With DFT (r2SCAN), we obtain for Ta3VCo3 intermetallic (space group P6/mmm) a calculated density of 13.42 g/cm³, an energy relative to competing phases of 64 meV/atom, an energy of cohesion of 6.24 eV/atom and a density of states at the Fermi level of 0.89 per eV per atom. With r2SCAN+rVV10, we obtain for TlInS2-III an elastic shear modulus of 27 GPa and a Young's modulus of 70 GPa. Calculations on SrGa2 intermetallic (space group P6/mmm) with DFT (r2SCAN) yield an atomic volume of 25.7 Å³ per atom. Calculations on cesium potassium cobalt oxide (CsKCoO3) (space group Ama2) with r2SCAN+U yield a calculated density of 3.86 g/cm³ and an energy relative to competing phases of 28 meV/atom.